First-principles data

DD-r²SCAN gives Ta_Al in corundum (aluminum(III) oxide) (total spin moment of 0 μB in the +2 charge state and 1 μB in the +1 charge state) (remark: such values missed their lab check) a vertical emission energy for radiative capture of an electron by the defect in charge state +2 of 3.53 eV, a vertical excitation energy from the defect level to the CBM, initial charge state +1 of 6.12 eV, a vertical emission energy for recombination of a valence band hole with the defect in charge state +1 of 4.03 eV and an E_abs for hole photoemission to the valence band from q = +2 (vertical) of 6.62 eV.
DFT (r2SCAN) predicts that the B_Si–Mg_Si pair in 4H-carborundum (both defects at cubic (k) sites of the Si sublattice, net magnetic moment 3 μB at q = 0 and 2 μB at q = -1, not the lowest-energy form but a metastable one at q = -1) (remark: the spin is unsure; such energies were too low in their lab check) has a vertical emission energy for radiative capture of an electron by the defect in charge state 0 of 1.99 eV, a vertical excitation energy from the defect level to the CBM, initial charge state -1 of 2.40 eV, a vertical emission energy for recombination of a valence band hole with the defect in charge state -1 of 0.21 eV and an E_abs for hole photoemission to the valence band from q = 0 (vertical) of 0.62 eV.